First-principles data

Formula, Symmetry, System, Functional, Result
Hf3N2Cl2, No. 160, -, r2SCAN+rVV10, share of sunlight that a flat surface absorbs 43 %; plasmonic quality −ε1/ε2 at 633 nm 0.41; reflectance at 633 nm 61 %; contrast of the reflectance between polarisations at 633 nm 10 points
delta-Pd2Al3, -, -, r2SCAN, share of sunlight that a flat surface absorbs 42 %; plasmonic quality −ε1/ε2 at 633 nm 0.13; reflectance at 633 nm 55 %; transmittance of daylight through a film 10 nm thick 32 %
PtPoI, No. 131, -, r2SCAN+rVV10, share of sunlight that a flat surface absorbs 50 %; plasmonic quality −ε1/ε2 at 633 nm 0.00; reflectance at 633 nm 54 %
Li3Ge, No. 166, -, r2SCAN, share of sunlight that a flat surface absorbs 54 %; plasmonic quality −ε1/ε2 at 633 nm 0.00; reflectance at 633 nm 43 %; transmittance of daylight through a film 10 nm thick 39 %; contrast of the reflectance between polarisations at 633 nm 10 points; ratio of the second-greatest to the greatest of the three principal plasma energies 1
Ti5ZnSb3, No. 193, -, r2SCAN, share of sunlight that a flat surface absorbs 46 %; plasmonic quality −ε1/ε2 at 300 nm 0.00; reflectance at 300 nm 40 %; transmittance of daylight through a film 10 nm thick 31 %; contrast of the reflectance between polarisations at 300 nm 6 points; ratio of the second-greatest to the greatest of the three principal plasma energies 0.93
Lu5SbTe4, R-3m, -, r2SCAN, share of sunlight that a flat surface absorbs 49 %; plasmonic quality −ε1/ε2 at 800 nm 0.73; reflectance at 800 nm 53 %; transmittance of daylight through a film 10 nm thick 60 %; contrast of the reflectance between polarisations at 800 nm 2 points; ratio of the second-greatest to the greatest of the three principal plasma energies 1
Pd3Ge, No. 55, "wavelength: 800, thickness: 10", r2SCAN, share of sunlight that a flat surface absorbs 38 %; transmittance of daylight through a film 10 nm thick 26 %; width of the hyperbolic range of photon energy 0.00 eV; contrast of the reflectance between polarisations at 800 nm 1 points
ThSbTe, No. 129, -, r2SCAN, share of sunlight that a flat surface absorbs 54 %; plasmonic quality −ε1/ε2 at 633 nm 0.00; reflectance at 633 nm 30 %; transmittance of daylight through a film 10 nm thick 43 %
SrPtGe, No. 62, -, r2SCAN, share of sunlight that a flat surface absorbs 45 %; plasmonic quality −ε1/ε2 at 633 nm 0.21; reflectance at 633 nm 48 %; transmittance of daylight through a film 10 nm thick 45 %; contrast of the reflectance between polarisations at 633 nm 20 points
Ca3In, Fm-3m, -, r2SCAN, share of sunlight that a flat surface absorbs 40 %; plasmonic quality −ε1/ε2 at 532 nm 0.61; reflectance at 532 nm 59 %; transmittance of daylight through a film 10 nm thick 33 %; contrast of the reflectance between polarisations at 532 nm 0 points
PbCu2Te3, No. 11, -, r2SCAN, share of sunlight that a flat surface absorbs 56 %; plasmonic quality −ε1/ε2 at 633 nm 0.00; reflectance at 633 nm 36 %; transmittance of daylight through a film 10 nm thick 31 %
CaScNi2As2, No. 194, -, r2SCAN, share of sunlight that a flat surface absorbs 57 %; plasmonic quality −ε1/ε2 at 633 nm 0.00; reflectance at 633 nm 40 %; transmittance of daylight through a film 10 nm thick 32 %; contrast of the reflectance between polarisations at 633 nm 10 points; mean ε2 of the transitions between bands from 800 to 2500 nm 8.0
PtAsS, No. 198, -, r2SCAN, share of sunlight that a flat surface absorbs 54 %; plasmonic quality −ε1/ε2 at 633 nm 0.00; reflectance at 633 nm 29 %
Lu3B2N4, No. 71, -, r2SCAN, share of sunlight that a flat surface absorbs 68 %; plasmonic quality −ε1/ε2 at 633 nm 0.00; reflectance at 633 nm 15 %; transmittance of daylight through a film 10 nm thick 79 %
TiNb8C8, No. 162, -, r2SCAN, share of sunlight that a flat surface absorbs 39 %; plasmonic quality −ε1/ε2 at 633 nm 0.32; reflectance at 633 nm 62 %; transmittance of daylight through a film 10 nm thick 27 %; contrast of the reflectance between polarisations at 633 nm 1 points; ratio of the second-greatest to the greatest of the three principal plasma energies 0.79
Th2O2Te3, No. 99, -, r2SCAN+rVV10, share of sunlight that a flat surface absorbs 52 %; plasmonic quality −ε1/ε2 at 633 nm 0.00; reflectance at 633 nm 31 %; contrast of the reflectance between polarisations at 633 nm 13 points